DFT results

CrVMo2O6 (chromium vanadium molybdenum oxide) (No. 146)
functional: r²SCAN+U
V/N: 11 Å³ per atom

NaMn2N3 (sodium manganese nitride) (No. 12)
functional: r2SCAN
V/N: 9 Å³ per atom